First-principles data

initially bare MgO(100), after replacing 2.8 O per nm² by 2 F each, 1.41 nm² cell | r2SCAN+rVV10 (remark: a rebuilt layer, which a real surface needn't reach) | no. of broken back bonds (whole cell) 1
monoclinic HfO2 (P21/c), F on O's site next to interstitial N, charge +1, spin 1/2, on the O site with 3 Hf at a mean 2.08 Å, about C1 symmetry, nucleus: F with 3 Hf at 2.15 to 2.26 Å and 1 O at 2.45 Å, part of the defect, 2.54 Å from the atom with the most spin | HSE06 (remark: this charge is never the stable one; in a test radical the isotropic part was over 25% off the all-electron value) | smallest-magnitude principal value of the ¹⁹F hyperfine tensor -4.40 MHz | intermediate-magnitude principal value of the ¹⁹F hyperfine tensor -6.34 MHz | principal value of A(¹⁹F) with the largest magnitude 13.7 MHz | core-polarization contribution to the isotropic ¹⁹F hyperfine constant -1.81 MHz
otherwise H-terminated Si(001)-(2×1), reaction SiHCl3(g) → SiHCl2* + Cl* (dissociative adsorption; SiHCl2 goes to the C atom and Cl to the Si atom) at the two atoms of one dimer (bare Si and bare C), 2.36 nm² cell | transition-state theory on HSE06-D3(BJ)//r2SCAN+rVV10 (remark: r2SCAN+rVV10 missed its lab check on barriers) | log10 of the rate coefficient in s⁻¹ for crossing the barrier out of the adsorbed state at 800 °C 11.4 | log10 of the rate coefficient in s⁻¹ for crossing the barrier out of the adsorbed state at 1000 °C 11.4
a shorted capacitor of polar (Pca21) Hf0.5Zr0.5O2 (001) between Mo(110) electrodes, 8 cation planes thick, ordered alloy, bcc Mo strained to fit the film, abrupt single-domain model, polarization counted from cubic fluorite, with 1/2 F added for each outermost cation at its top interface, polarized toward the top interface | TASK on r2SCAN+rVV10 geometries (remark: the same calculation in HSE06 missed its lab check) | Φn (P pointing away from the interface) 1.98 eV | electron Schottky barrier height with polarization pointing toward the interface 2.09 eV | depth of the valence-band maximum below the electrode Fermi level (P away from the interface) 3.35 eV | p-type Schottky barrier with polarisation pointing towards the interface 3.23 eV
amorphous In-Zn mixed oxide with a molar In-to-Zn ratio of 5:1, O atom (bonded to 3 In and 1 Zn; 3.50 Å from the defect) at interstitial H (charge -1; as H on metal; nearest metals In at 1.8 Å, In at 2.6 Å, In at 2.7 Å, In at 3.0 Å and In at 3.1 Å) | LAK on r2SCAN geometries (remark: such values missed their lab check; a learned potential made the glass; usually not the lowest form at this charge; the sign means little, as η is near 1) | ¹⁷O quadrupolar coupling constant C_Q 1.73 MHz
the reaction Ir(CH2CHCH2)3(g) + 3/2 H2(g) → Ir(s) + 9/2 C2H4(g) | r2SCAN+rVV10//rev-vdW-DF2 (remark: this method missed its lab check, putting depositions too far uphill) | electronic contribution to the reaction energy -0.05 eV | Gibbs free energy of reaction at 200 °C and 1 bar partial pressure of each gas -1.84 eV | Gibbs free energy of reaction at 300 °C and 1 bar partial pressure of each gas -2.22 eV | Gibbs free energy of reaction at 400 °C and 1 bar partial pressure of each gas -2.59 eV
Si dangling bond back-bonded to two Si and one O near the interface of the HfO2/SiO2/Si(001) stack, 0.5 Å into the Si from interface 4, the lower (001) face of Si against SiO2 | TASK (remark: one site in one model; the same calculation in HSE06 failed its lab check) | E(0/-1) − EV, with EV of Si 0.81 eV
H-containing amorphous SiOCN (11 at.% H, simulated as Si40O40N18C10H14), reaction Si-O + H2 → Si-H + H-O of one molecule with one Si-O bond, at one 1.68 Å bond picked for a low transition state, with the attacked Si bonded to 2 O, 1 N and 1 C, and the leaving O to 2 Si at an angle of 153° to the bond, with the molecule beside it, before it reacts | r2SCAN+rVV10 (remark: the glass is a bond-switching model) | Si–O distance (attacked atom to leaving atom) 1.68 angstrom | distance of the molecule's attacking hydrogen atom from the attacked silicon atom 4.95 angstrom | interatomic distance between the reacting molecule's attacking H and the migrating H 0.75 angstrom | distance of the transferred hydrogen atom from the leaving oxygen atom 5.87 angstrom
an adlayer of atomic Cl on Si-terminated HfSi(210) (axes b < c < a), 1.07 nm² cell | optB88-vdW//rev-vdW-DF2 (remark: not checked against measurements) | mean energy of formation per adsorbate from Cl2(g) at 0.9 per nm² -2.70 eV | mean energy of formation per adsorbate from Cl2(g) at 3.7 per nm² -2.63 eV | mean energy of formation per adsorbate from Cl2(g) at 5.6 per nm² -2.44 eV | mean energy of formation per adsorbate from Cl2(g) at 7.5 per nm² -2.32 eV
gas-phase dissociative electron attachment e⁻ + AlH3(NHMe2) → AlH2(NHMe2)⁻ + H | r2SCAN-D4//ωB97X-D3(BJ) (remark: not checked against measurements) | thermodynamic threshold energy at 0 K 3.38 eV
isolated neutral Mo–Ba diatomic system, lowest electronic state found | scalar-relativistic r2SCAN | energy spacing of the two most stable electronic configurations identified at an interatomic distance of 2.4 Å 0.03 eV | energy spacing of the two most stable electronic configurations identified at an interatomic distance of 2.6 Å 0.30 eV
a-InGaZnO4 at a low density of 4.75 g/cm³, Zn atom (bonded to 3 O; 3.38 Å from the defect) at an O vacancy holding one H (charge -1; as H on metal; the missing O was bonded to 3 In; nearest metals In at 2.0 Å, In at 2.2 Å, In at 2.3 Å, Ga at 3.2 Å and Zn at 3.6 Å) | HSE06 on r2SCAN geometries (remark: such values missed their lab check; a learned potential made the glass; it may ionize in a larger cell; metals trap two of the electrons, and in HSE06 such forms are almost never as stable as charge +1) | ⁶⁷Zn quadrupolar coupling constant C_Q 51.6 MHz